First-principles data

B3LYP-D4/C-PCM predicts that the second transition state in the aqueous cleavage of the Si-O bond of Si(CH2CH2CF3)(OH)2-OSiH3 (a cluster model of a low-k film or a silane's monolayer) by water (helped by H3PO4) (3 further explicit waters, etchant at 1 mol/L, associative path; at this point: H transfer) has a Si-O distance (bond to the leaving group) of 1.805 Å and a magnitude of the imaginary frequency of 422 cm-1.
optB88-vdW//rev-vdW-DF2 gives the elementary step Rh(CO)2* → Rh(CO)* + CO* on RhAl(110) (Al/Rh termination) precovered with 5.9 Al(CH3) per nm² (in-plane cell area 1.01 nm²) (remark: the same calculation in rev-vdW-DF2 missed its lab check on clean surfaces' barriers; the saddle has no imaginary mode on a rigid slab) an activation barrier from the adsorbed reactant of 0.60 eV and an energy of the transition state less that on the clean surface, both relative to the gas of -0.17 eV.
DFT (r2SCAN) predicts that a Ga atom (bonded to 4 O at 1.83 to 1.86 Å) (the lower in coupling of 2 such) in amorphous GaZnO_x (Ga/Zn = 5/1) (quenched structure 6, no defects) (remark: such values missed their lab check; a learned potential made the glass) has a quadrupole coupling C_Q of ⁷¹Ga of -12.5 MHz and a field-gradient asymmetry η of 0.51.
DFT (r2SCAN) gives Re migration by the vacancy mechanism in HfB2 [P6/mmm] (on Hf's site, paired with a vacancy of Hf) a Bader charge of Re (at the transition state) of 0.21 e, a magnetic moment of Re (at the transition state) of 0 μB, a relaxation volume (at the transition state) of -0.2 Å³, a shortest Re-B distance (at the transition state) of 2.32 Å and a shortest Re-Hf distance (at the transition state) of 2.60 Å.